DFT results

## MgHfN2 (I41/amd), temperature: 300
DFT (PBEsol) results
orientation-averaged κph at room temperature with all elements monoisotopic, from PBEsol Boltzmann transport: 15.76 W/mK
four-phonon scattering fraction for heat-carrying phonons at room temperature (BTE, PBEsol): 10.2 %
thermal-conductivity-weighted median phonon mean free path Λ50 at room temperature (Boltzmann transport, PBEsol): 227.6 nm